First-principles data

Q: What does SevenNet-l3i5 (machine-learned potential) give for Cs2SiCl3F3 (space group Fmm2, No. 42)?
A: The formation energy is -2.4 eV/atom.

Task: estimate the PBEsol result for a (11-20)-oriented surface of CdGeO3 (cadmium metagermanate) (space group R-3c, No. 167) (10.6 Å film) (remark: doubtful: the cells may differ in a second way, such as a distortion that only some of them made, so their differences needn't come from the stated change).
Answer: surface energy 0.9 J/m2